Computed values

| formula | system | functional | shortest Ru-Ru bond length at the adsorbate/surface interface [Å] | d(H_ads–Ru_surf), shortest [Å] | d(C_ads–Ru_surf), shortest [Å] | d_max(C-C) within the adsorbate [Å] | r_max(C–H), adsorbate-internal bonds [Å] | r_max(Ru–C), adsorbate-internal bonds [Å] |
|---|---|---|---|---|---|---|---|---|
| Ru(cyclo[CH2CHCHCHCHCH])(PhEt) adsorbed on Ru(0001) | PhEt: ethylbenzene | rev-vdW-DF2 | 2.29 | 1.92 | 2.12 | 1.53 | 1.17 | 2.33 |